HSE06 on r²SCAN geometries predicts that an O atom (bonded to 2 Ga and 2 Zn; 3.02 Å from the defect) at interstitial H (charge -1; as a hydroxyl; nearest metals Ga at 2.4 Å, Zn at 2.4 Å, Zn at 2.7 Å, Zn at 3.1 Å and Zn at 3.2 Å) in amorphous Ga-Zn-O with Ga:Zn = 1:1 (remark: such values missed their lab check; a learned potential made the glass; metals trap two of the electrons, and in HSE06 such forms are almost never as stable as charge +1; includes a lasting rearrangement of the glass) has a quadrupole coupling C_Q of ¹⁷O of 2.84 MHz.
r2SCAN predicts that calcium nickel nitride (P4_2/mmc, no. 131) has a lattice constant a of 3.528 Å and a lattice constant c of 7.035 Å. When it is measured, a = 3.581, c = 7.01 Å.
harmonic transition-state theory on RPBE//rev-vdW-DF2 predicts that the reaction Cu(acac)2* → Cu(CH3C(O)CHC(CH2)O)(acac)* + H* on Al-terminated θ-CuAl2(001) (acac: acetylacetonate) (remark: a bond is so stretched that an adsorbate may be little more than its pieces; it probably has a faster way to split) has a log10 of the forward rate constant in s⁻¹ (200 °C) of 6.6, a log10 of the forward rate constant in s⁻¹ (300 °C) of 7.7 and a log10 of the forward rate constant in s⁻¹ (400 °C) of 8.6.
a collision-limit estimate on ωB97M-V//PBE0-D3(BJ) gives the gas-phase reaction Te(OEt)2 → Te(OEt) + OEt (remark: not checked against measurements) a log10 of an upper bound on the high-pressure rate constant in s⁻¹ (200 °C) of -4.9, a log10 of an upper bound on the high-pressure rate constant in s⁻¹ (300 °C) of -0.4 and a log10 of an upper bound on the high-pressure rate constant in s⁻¹ (400 °C) of 2.7.
HSE06 on r²SCAN geometries gives an O atom (bonded to 2 Ga and 1 Zn; 3.44 Å from the defect) at an O vacancy (charge +2; the missing O was bonded to 1 In, 1 Ga and 1 Zn; nearest metals Ga at 2.0 Å, Zn at 2.1 Å, In at 2.3 Å, Ga at 2.6 Å and Ga at 3.3 Å) in a-InGaZnO4 at a low density of 5.53 g/cm³ (remark: such values missed their lab check; a learned potential made the glass; includes a lasting rearrangement of the glass) a quadrupole coupling C_Q of ¹⁷O of 4.86 MHz.
RPBE//rev-vdW-DF2 gives the Mo(111) surface reaction step Al(CH3)2(s) + MoO2Br2(s) → Al(CH3)2Br(s) + MoO2Br(s), with (s) denoting an adsorbed surface species (remark: the barrier may be too low, as DFT didn't follow the whole path) an activation barrier from the separately adsorbed reactants of 0.60 eV.
r²SCAN-D4//PBE0-D3(BJ) predicts that the gas-phase reaction SiBr4 + H2S → SiBr3(SH) + HBr (remark: not checked against measurements; the barrier from the reactants' complex may be much higher) has an activation enthalpy at 298 K (one step, from separated reactants) of 126.8 kJ/mol.
HSE06 predicts that a vacancy of O next to a vacancy of O in alpha-quartz SiO2 (P3221) (charge -1, spin 1/2, about C2 symmetry, nucleus: O with 2 Si at 1.61 to 1.67 Å, 3.61 Å from the atom with the most spin, mean of 2 alike) has a net p spin on the atom (in its PAW sphere) of 0.003 electrons.
r²SCAN ΔSCF on r²SCAN+rVV10 geometries gives an O atom (in O3Ru; bonded to Ru) of the adsorbed product of the step RuO4 → RuO3* + O* on pristine Cu(111) (coverage = 1.14/nm2) (remark: its lab check passed, but had no case like this; the product may have lower forms) a core-level O 1s binding energy (from the Fermi level, calibrated to one measured line) of 529.41 eV.
scalar-relativistic r²SCAN gives the isolated neutral Tc–Tc diatomic system (lowest electronic state found, classical scattering by the repulsive part of the potential, Tc striking Tc at rest, by laboratory energy) (remark: not checked against measurements) a nuclear stopping cross section (at 200 eV) of 435 eV Å², a nuclear stopping cross section (at 600 eV) of 889 eV Å², a nuclear stopping cross section (at 2000 eV) of 1760 eV Å² and a nuclear stopping cross section (at 6000 eV) of 2830 eV Å².
ωB97M-V/SMD//B3LYP-D4 with no outer waters predicts that the aqueous conversion of [Ba(C2H6O7P2)(H2O)6] (distorted capped square antiprismatic, singlet, ligand bound by 1 alcohol OH and 2 phosphoryl O, protonated at coordinated alcohol O and phosphoryl O ×2) to [Ba(C2H6O7P2)(H2O)7] (capped square antiprismatic, singlet, ligand bound by 2 phosphoryl O, protonated at alcohol O and phosphoryl O ×2) (balanced by liquid water; ligand, in any protonation state: 1-hydroxyethane-1,1-diphosphonate) (remark: not checked against measurements) has a standard Gibbs energy change at 25 °C of 17.2 kJ/mol.
ωB97M-V//ωB97X-D3(BJ) gives the gas-phase electron-impact dissociative ionization SbFBr2 + e⁻ → F⁺ + SbBr2 + 2e⁻ (remark: not checked against measurements) a thermochemical threshold energy at 0 K of 21.93 eV.